| Compound | Symmetry | Method | Formation energy per atom [eV per atom] |
|---|---|---|---|
| C14H26N2O10 | P1, triclinic | r²SCAN+rVV10 | -0.53 |
| Nb2CrMn | Fm-3m, cubic | DFT-r2SCAN | 0.09 |
| Hg2Cr2TiS6 | C2/m, monoclinic | r²SCAN+rVV10 | -0.84 |
| Ba2ScO3Br | P4/nmm | DFT-r2SCAN | -3.21 |
| BaBe2(BO3)F3 | P63, hexagonal | DFT-r2SCAN | -3.37 |
| Cs2PuI4Br2 | C2/m, monoclinic | r²SCAN+rVV10 | -1.61 |
| AgIn5Se8 | C2, monoclinic | r²SCAN+rVV10 | -0.63 |
| Sr2PtCu2 | Immm | DFT-r2SCAN | -0.37 |
| V2W3Mo2 | C2/m, monoclinic | DFT-r2SCAN | -0.09 |
| Ba2YAlSe5 | P-1 | r²SCAN+rVV10 | -2.04 |
| GdPSe2S2 | P-1 | r²SCAN+rVV10 | -1.10 |
| RbPu3O9 | P-1, triclinic | r²SCAN+U | -2.59 |
| KTlCa2F8 | Pmmm, orthorhombic | DFT-r2SCAN | -3.28 |
| SrSc4S6 | Cmcm, orthorhombic | DFT-r2SCAN | -2.23 |
| Na2AcPuO6 | P21/c | r²SCAN+U | -2.61 |
| Li4NiRhO6 | C2, monoclinic | r²SCAN+U | -1.63 |
| CrSnRuO6 | P42nm, tetragonal | r²SCAN+U | -1.75 |
| Na2HgZrSe4 | P2/m, monoclinic | r²SCAN+rVV10 | -1.15 |
| Y3Mg3Ag2Zn | P-62m, hexagonal | DFT-r2SCAN | -0.29 |
| HgPtAsO6 | P-31c, trigonal | DFT-r2SCAN | -0.78 |
| Ba2HgAsP | Cmc21, orthorhombic | r²SCAN+rVV10 | -1.06 |
| La2Ag3Zn2 | Cmcm, orthorhombic | DFT-r2SCAN | -0.27 |
| YFeRuB2 | I-4m2, tetragonal | DFT-r2SCAN | -0.43 |
| Rb3CeV2O8 | P-3m1 | r²SCAN+U | -2.71 |
| Y2Hf4Al3C3 | C2/c | DFT-r2SCAN | -0.75 |
| K2SbCl3F2 | P212121, orthorhombic | DFT-r2SCAN | -2.16 |
| V2O3(OH)3 | P-1, triclinic | r²SCAN+U | -1.81 |
| LiHgGaCl4 | C2/m, monoclinic | r²SCAN+rVV10 | -1.33 |
| BaSr2Cd4 | Immm, orthorhombic | DFT-r2SCAN | -0.34 |
| Y2Ir3Zn | R-3m | DFT-r2SCAN | -0.78 |
| NiVTe2 | Cmce, orthorhombic | r²SCAN+rVV10 | -0.41 |
| YCrNpO6 | P-31c | DFT-r2SCAN | -3.13 |